First-principles data

| Crystal | Case | Functional | Remark | Result |
|---|---|---|---|---|
| InGaZnO$_{4}$ in the amorphous phase | O atom (bonded to 2 Ga and 2 Zn; to 1 Ga and 2 Zn without the defect; 3.53 Å from the defect) at an O vacancy (charge 0; the missing O was bonded to 2 Ga and 2 Zn; nearest metals Ga at 1.4 Å, Zn at 1.6 Å, Zn at 2.3 Å, Ga at 2.4 Å and Zn at 3.5 Å) | LAK on r2SCAN geometries | such values missed their lab check; a learned potential made the glass | NQCC C_Q for ¹⁷O -2.92 MHz |
| non-crystalline In–Ga–Zn oxide with [In]:[Ga]:[Zn] = 1:2:1 | O atom (bonded to 3 Ga; 3.56 Å from the defect) at interstitial H (charge -1; as H on metal; nearest metals Ga at 1.6 Å, Zn at 2.1 Å, Ga at 2.7 Å, Ga at 3.1 Å and Ga at 3.2 Å) | HSE06 on r2SCAN geometries | such values missed their lab check; a learned potential made the glass; usually not the lowest form at this charge; includes a lasting rearrangement of the glass | NQCC C_Q for ¹⁷O 5.51 MHz |
| non-crystalline In–Ga–Zn oxide with [In]:[Ga]:[Zn] = 2:1:1 | O atom (bonded to 4 In; 2.82 Å from the defect) at an O vacancy holding two H (charge 0; as two H on metals; the missing O was bonded to 2 In and 2 Zn; nearest metals Zn at 2.0 Å, In at 2.1 Å, In at 2.2 Å, Zn at 2.5 Å and Zn at 3.4 Å) | HSE06 on r2SCAN geometries | such values missed their lab check; a learned potential made the glass | NQCC C_Q for ¹⁷O 2.32 MHz |
| non-crystalline In–Ga–Zn oxide with [In]:[Ga]:[Zn] = 3:1:1 | O atom (bonded to 2 Ga and 1 Zn at 1.85 to 1.95 Å), undefected host, quenched structure no. 4 | r2SCAN with semicore states | such values missed their lab check; a learned potential made the glass | NQCC C_Q for ¹⁷O 4.19 MHz |
| non-crystalline In–Ga–Zn oxide with [In]:[Ga]:[Zn] = 1:3:2 | O atom (bonded to 2 In and 1 Ga; 2.75 Å from the defect) at an O vacancy holding one H (charge -1; as H on metal; the missing O was bonded to 2 In and 1 Ga; nearest metals In at 1.4 Å, In at 1.8 Å, Ga at 2.3 Å, Zn at 3.4 Å and Zn at 3.4 Å) | r2SCAN | such values missed their lab check; a learned potential made the glass; metals trap two of the electrons, and in HSE06 such forms are almost never as stable as charge +1 | NQCC C_Q for ¹⁷O 3.50 MHz; quadrupolar asymmetry parameter η$_{Q}$ 0.89 |
| non-crystalline In–Ga–Zn oxide with [In]:[Ga]:[Zn] = 1:4:1 | O atom (bonded to 2 In and 1 Ga; 3.07 Å from the defect) at interstitial H (charge +1; as a hydroxyl; nearest metals In at 2.4 Å, Ga at 2.5 Å, Ga at 2.6 Å, Ga at 2.8 Å and Ga at 3.0 Å) | HSE06 on r2SCAN geometries | such values missed their lab check; a learned potential made the glass | NQCC C_Q for ¹⁷O 5.59 MHz |
| non-crystalline In–Ga–Zn oxide with [In]:[Ga]:[Zn] = 3:1:2 | O atom (bonded to 2 In, 1 Ga and 1 Zn; to 2 In and 1 Ga without the defect; 3.28 Å from the defect) at interstitial H (charge +1; as a hydroxyl; nearest metals Zn at 2.3 Å, Zn at 2.3 Å, In at 2.6 Å, In at 2.9 Å and In at 3.0 Å) | r2SCAN | such values missed their lab check; a learned potential made the glass | NQCC C_Q for ¹⁷O 2.02 MHz; quadrupolar asymmetry parameter η$_{Q}$ 0.68 |
| indium zinc oxide (amorphous, 1 In per 3 Zn) | O atom (bonded to 1 In and 3 Zn; 3.03 Å from the defect) at an O vacancy (charge 0; the missing O was bonded to 2 In and 2 Zn; nearest metals Zn at 1.6 Å, Zn at 1.8 Å, In at 1.9 Å, In at 2.8 Å and Zn at 2.9 Å) | HSE06 on r2SCAN geometries | such values missed their lab check; a learned potential made the glass | NQCC C_Q for ¹⁷O -2.88 MHz |
| non-crystalline In–Ga–Zn oxide with [In]:[Ga]:[Zn] = 4:2:3 | O atom (bonded to 3 In and 1 Zn at 1.91 to 2.25 Å), undefected host, quenched structure no. 6 | r2SCAN with semicore states | such values missed their lab check; a learned potential made the glass | NQCC C_Q for ¹⁷O 1.91 MHz |
| non-crystalline In–Ga–Zn oxide with [In]:[Ga]:[Zn] = 5:1:3 | O atom (bonded to 3 In and 1 Zn; 2.65 Å from the defect) at an O vacancy (charge 0; the missing O was bonded to 2 In and 2 Zn; nearest metals Zn at 1.7 Å, Zn at 1.8 Å, In at 2.4 Å, In at 2.7 Å and Zn at 2.7 Å) | LAK on r2SCAN geometries | such values missed their lab check; a learned potential made the glass; the sign means little, as η is near 1 | NQCC C_Q for ¹⁷O 1.51 MHz |
| amorphous In-Ga-Zn oxide (In:Ga:Zn = 4:1:1) | O atom (bonded to 3 In and 1 Ga; 2.93 Å from the defect) at an O vacancy holding one H (charge +1; as H on metal; the missing O was bonded to 3 In and 1 Zn; nearest metals In at 2.0 Å, In at 2.2 Å, Zn at 2.3 Å, In at 2.4 Å and Zn at 3.2 Å) | LAK on r2SCAN geometries | such values missed their lab check; a learned potential made the glass | NQCC C_Q for ¹⁷O -2.97 MHz |
| non-crystalline In–Ga–Zn oxide with [In]:[Ga]:[Zn] = 1:1:2 | O atom (bonded to 2 In and 2 Zn; 2.90 Å from the defect) at an O vacancy (charge 0; the missing O was bonded to 1 In, 1 Ga and 2 Zn; nearest metals Zn at 1.6 Å, Zn at 1.7 Å, In at 2.1 Å, Ga at 2.9 Å and Ga at 3.7 Å) | HSE06 on r2SCAN geometries | such values missed their lab check; a learned potential made the glass; includes a lasting rearrangement of the glass | NQCC C_Q for ¹⁷O 2.61 MHz |
| indium zinc oxide (amorphous, 1 In per 1 Zn) | O atom (bonded to 2 In and 2 Zn; 2.76 Å from the defect) at an O vacancy (charge +2; the missing O was bonded to 3 In and 1 Zn; nearest metals In at 2.1 Å, Zn at 2.5 Å, In at 2.6 Å, In at 2.6 Å and In at 3.5 Å) | HSE06 on r2SCAN geometries | such values missed their lab check; a learned potential made the glass; includes a lasting rearrangement of the glass | NQCC C_Q for ¹⁷O 2.82 MHz |
| amorphous In-Ga-Zn oxide (In:Ga:Zn = 1:1:4) | O atom (bonded to 2 In and 1 Zn; 3.79 Å from the defect) at interstitial H (charge -1; as a hydroxyl; nearest metals Zn at 2.5 Å, Zn at 2.6 Å, In at 2.7 Å, In at 2.8 Å and Zn at 2.9 Å) | HSE06 on r2SCAN geometries | such values missed their lab check; a learned potential made the glass; it may ionize in a larger cell; metals trap two of the electrons, and in HSE06 such forms are almost never as stable as charge +1 | NQCC C_Q for ¹⁷O 5.42 MHz |
| amorphous Ga-Zn oxide (Ga:Zn = 1:2) | O atom (bonded to 1 Ga and 3 Zn; 3.18 Å from the defect) at an O vacancy holding one H (charge -1; as H on metal; the missing O was bonded to 4 Zn; nearest metals Zn at 1.6 Å, Zn at 1.8 Å, Zn at 1.9 Å, Zn at 2.1 Å and Zn at 2.9 Å) | r2SCAN | such values missed their lab check; a learned potential made the glass; it may ionize in a larger cell; metals trap two of the electrons, and in HSE06 such forms are almost never as stable as charge +1; the sign means little, as η is near 1 | NQCC C_Q for ¹⁷O 3.18 MHz; quadrupolar asymmetry parameter η$_{Q}$ 0.92 |
| amorphous In-Ga-Zn oxide (In:Ga:Zn = 2:1:2) | O atom (bonded to 2 In, 1 Ga and 1 Zn at 1.90 to 2.36 Å), defect-free, quenched sample 3 | r2SCAN with semicore states | such values missed their lab check; a learned potential made the glass | NQCC C_Q for ¹⁷O -3.71 MHz |
| indium zinc oxide (amorphous, 1 In per 2 Zn) | O atom (bonded to 2 In and 2 Zn at 1.98 to 2.36 Å), undefected host, quenched structure no. 1 | r2SCAN with semicore states | such values missed their lab check; a learned potential made the glass | NQCC C_Q for ¹⁷O 2.16 MHz |
| gallium zinc oxide (amorphous, 1 Ga per 5 Zn) | O atom (bonded to 1 Ga and 2 Zn at 1.82 to 1.97 Å) (the higher in coupling of 2 such), undefected host, quenched structure no. 1 | r2SCAN | such values missed their lab check; a learned potential made the glass | NQCC C_Q for ¹⁷O 5.29 MHz; quadrupolar asymmetry parameter η$_{Q}$ 0.25 |
| non-crystalline In–Ga–Zn oxide with [In]:[Ga]:[Zn] = 2:2:1 | O atom (bonded to 2 In and 1 Ga at 1.90 to 2.14 Å), undefected host, quenched structure no. 8 | LAK on r2SCAN geometries | such values missed their lab check; a learned potential made the glass | NQCC C_Q for ¹⁷O 5.74 MHz |
| gallium zinc oxide (amorphous, 5 Ga per 1 Zn) | O atom (of a hydroxyl; neighbours Ga at 2.08 Å (which has 5 O), Ga at 2.10 Å (5 O), Ga at 2.14 Å (5 O); H at 0.970 Å; 0.97 Å from the defect) at interstitial H (charge +1; as a hydroxyl; nearest metals Ga at 2.5 Å, Ga at 2.5 Å, Zn at 2.5 Å, Zn at 2.5 Å and Ga at 2.6 Å) | HSE06 on r2SCAN geometries | such values missed their lab check; a learned potential made the glass; includes a lasting rearrangement of the glass | NQCC C_Q for ¹⁷O -5.59 MHz; quadrupolar asymmetry parameter η$_{Q}$ 0.10 |
| indium gallium oxide (amorphous, 1 In per 2 Ga) | O atom (neighbours Ga at 1.96 Å (which has 5 O), In at 2.11 Å (6 O), In at 2.11 Å (6 O); 3.52 Å from the defect) at an O vacancy holding one H (charge -1; as H on metal; the missing O was bonded to 2 In and 1 Ga; nearest metals Ga at 1.5 Å, In at 2.0 Å, In at 2.4 Å, Ga at 3.0 Å and Ga at 3.4 Å) | HSE06 on r2SCAN geometries | such values missed their lab check; a learned potential made the glass; metals trap two of the electrons, and in HSE06 such forms are almost never as stable as charge +1 | NQCC C_Q for ¹⁷O 4.94 MHz; quadrupolar asymmetry parameter η$_{Q}$ 0.38 |
| non-crystalline In–Ga–Zn oxide with [In]:[Ga]:[Zn] = 1:3:6 | O atom (bonded to 1 Ga and 2 Zn; 3.81 Å from the defect) at an O vacancy holding one H (charge +1; as H on metal; the missing O was bonded to 1 In, 1 Ga and 2 Zn; nearest metals Ga at 1.9 Å, Zn at 2.0 Å, Zn at 2.4 Å, In at 2.8 Å and Zn at 3.6 Å) | HSE06 on r2SCAN geometries | such values missed their lab check; a learned potential made the glass | NQCC C_Q for ¹⁷O 5.75 MHz |
| non-crystalline In–Ga–Zn oxide with [In]:[Ga]:[Zn] = 2:3:1 | O atom (bonded to 3 In at 2.03 to 2.12 Å), undefected host, quenched structure no. 2 | HSE06 on r2SCAN geometries | such values missed their lab check; a learned potential made the glass | NQCC C_Q for ¹⁷O 5.36 MHz |